Computed values

r²SCAN gives SnNi4MnMg2 [I4/mmm] a density of 6.94 g/cm³, a cohesive energy of 3.74 eV/atom and a states at Fermi level of 0.51 per eV per atom.
r²SCAN predicts that MoY2N3 [Pm] has a magnetic moment of 0.00 μB/atom.
r²SCAN gives Al5MnNb2 [P4/nmm] a magnetic moment of 0.00 μB/atom.
r2SCAN+U+rVV10 gives Fe10O15H2Br2 [C2] a largest atomic moment of 3.90 μB, a magnetisation of 0.00 T and a lead of parallel spins over the best other order of -252 meV per magnetic atom.
r²SCAN gives Nb4K2O11 [P-1] a formation energy of -2.80 eV/atom.
r²SCAN predicts that Hf2SiN4 [C2/m] has a volume of 11.6 Å³/atom.
r²SCAN predicts that CrV3Zr4As4 [Pmmm] has a formation energy of -0.93 eV/atom.
r²SCAN predicts that O-phase AlNbTi2 has a density of 5.34 g/cm³, an energy above competing phases of -11 meV/atom, a cohesive energy of 5.15 eV/atom and a states at Fermi level of 0.70 per eV per atom.
r²SCAN predicts that Zr6Ta2NbC2N7 [R3m] has a bulk modulus of 281 GPa.
r²SCAN gives Os3MnLi [P-3m1] a largest atomic moment of 3.72 μB and a lead of parallel spins over the best other order of -246 meV per magnetic atom.
r2SCAN+rVV10 gives WMoO5 [P21] a magnetic moment of 0.00 μB/atom.
LDA gives AlCr3S4 [Pm-3m] a magnetisation with spins free to turn of 0.00 T and a lead of the lowest order, collinear or not, over parallel spins of 71 meV per magnetic atom.
r²SCAN gives Cr2SnGe [P21/m] a formation energy of 0.07 eV/atom.
r²SCAN predicts that CaLaNi [Cmcm] has a magnetic moment of 0.00 μB/atom.
r2SCAN+U predicts that WNb3Cr2O12 [I41md] has a formation energy of -2.64 eV/atom.
r2SCAN+rVV10 predicts that HfMnCu2S4 [P21/c] has a formation energy of -1.03 eV/atom.